Calculated properties

formula  system  theory  remark  infrared band strength per cell for out-of-plane polarisation [km/mol]
hydroxylated (101) face of α-cristobalite SiO2 with 4.9 OH nm⁻² present as single silanols  band of the antisymmetric Ru-C stretch of CH bonded to two C and Ru (one mode per cell) at the reacting site after the step O-H* + RuCp2 → O-Ru(C5H5)* + CpH, 1.6 nm² supercell  rev-vdW-DF2  not checked against measurements; the product may have lower forms  1.5